Computed values

beta-Si$_{3}$N$_{4}$, S dopant on a N site (S$_\text{N}$), charge -2, spin 1/2, on the N site with 3 Si at a mean 1.74 Å, about C1 symmetry
functional: r2SCAN on HSE06 geometries
remark: this charge is never the stable one
total spin population on the N atoms: 0.23 electrons
total spin population on the S atoms: 0.14 electrons
total spin population on the Si atoms: 0.63 electrons

Si2N2O (Cmc21), P on Si's site, charge -2, spin 1/2, about C1 symmetry
functional: r2SCAN on HSE06 geometries
remark: this charge is never the stable one
total spin population on the N atoms: 0.22 electrons
total spin population on the O atoms: 0.09 electrons
total spin population on the P atoms: 0.65 electrons
total spin population on the Si atoms: 0.04 electrons

monoclinic ZrO$_{2}$, O-site vacancy next to a N dopant on an O site (V$_\text{O}$–N$_\text{O}$), charge 0, spin 1/2, on the O site with 4 Zr at a mean 2.21 Å and the O site with 3 Zr at a mean 2.09 Å, about C1 symmetry
functional: PBEsol on HSE06 geometries
total spin population on the N atoms: 0.05 electrons
total spin population on the O atoms: 0.27 electrons
total spin population on the Zr atoms: 0.68 electrons

low quartz (SiO$_{2}$), N dopant on an O site (N$_\text{O}$), charge +1, spin 1, about C1 symmetry
functional: DD-PBE0 on HSE06 geometries
remark: HSE06, which gave the structure, may spread the hole too far
total spin population on the N atoms: 1.82 electrons
total spin population on the O atoms: 0.18 electrons
total spin population on the Si atoms: -0.01 electrons